tetragonal AgAl$_3$As$_2$Te$_2$ [P-4m2, no. 115], (100)-plane biaxial strain: -0.8% by DFT (r2SCAN) (remark: doubtful) → ε$_s$ 9.8
cubic CsRbZnS [F-43m, no. 216] by DFT-PBEsol (remark: doubtful: two programs disagree under PBEsol) → ε$_s$ 26.2
rhombohedral Ag$_2$MgSnCl$_6$ [R3, no. 146] by DFT-PBEsol → ε$_s$ 14.7
tetragonal KLiZnTe$_2$ [I-4m2, no. 119] by DFT (r2SCAN) → ε$_s$ 11.7
orthorhombic PbTi$_2$O$_5$ [Pmmn, no. 59] by DFT (r2SCAN) → ε$_s$ 30.4
Cs2KInCl6 [R-3] by DFT (r2SCAN) → ε$_s$ 7.4
tetragonal Rb$_2$CdZrO$_4$ [I-4, no. 82] by r2SCAN+D3(BJ) → ε$_s$ 9.4
rhombohedral Be$_2$CdZn$_2$S$_5$ [R3m, no. 160] by DFT-PBEsol → ε$_s$ 8.9
monoclinic Ca$_2$InSbO$_6$ [C2/m, no. 12], (100)-plane biaxial strain: +1.6% by DFT (r2SCAN) → ε$_s$ 41.0
RbHgInF6 [P312] by DFT (r2SCAN) → ε$_s$ 6.2
tetragonal ordered BeSe$_{0.5}$Te$_{0.5}$ [I-42d, no. 122] by DFT (r2SCAN) → ε$_s$ 8.0
cristobalite-type germanium(IV) oxide [P4$_1$2$_1$2, no. 92], ε_[100] = +2.25%, uniaxial by DFT (r2SCAN) → ε$_s$ 5.3; vs expt.: unstrained GeO2 (phase not stated): static permittivity = 7.44 (in the basal plane, 298 K, infrared)
orthorhombic aluminium orthovanadate [Cmcm, no. 63] by r2SCAN+D3(BJ)-ATM → ε$_s$ 9.0
monoclinic Au$_2$AsPO$_8$ [C2, no. 5], ε_[010] = +2.4%, uniaxial by DFT-PBEsol → ε$_s$ 6.0
wurtzite CdS [P63mc], +2% uniaxial strain along [0001], other dimensions held by r2SCAN+D3(BJ)-ATM → ε$_s$ 9.0; vs expt.: unstrained CdS (wurtzite, P63mc): static permittivity = 10 (300 K)
rhombohedral NaScBi$_2$O$_6$ [R3, no. 146] by DFT-PBEsol (remark: doubtful) → ε$_s$ 22.3